{"compound": "MnNiGa2", "space_group": "Fm-3m", "method": "PBEsol", "remark": "doubtful", "average DOS within approximately ±0.2 eV of the Fermi level [states/eV per atom]": 0.587}
{"compound": "Al2Cu", "space_group": "I4/mmm", "system": "-1% uniaxial strain along [100]", "method": "PBEsol", "unit-cell edge length c [Å]": 11.25, "density [g/cm3]": 4.576, "⟨dNN⟩ [Å]": 2.606, "shortest Al–neighbor distance in the first coordination shell [Å]": 2.606, "maximum distance from Al to its first-shell neighbors [Å]": 2.908, "strain averaged over the two transverse directions [%]": 0.285, "expt.": "unstrained Al2Cu (θ', I4/mmm): a = 4.04, c = 5.8 Å; unstrained Al2Cu (θ, I4/mcm): density 4.36 g/cm³"}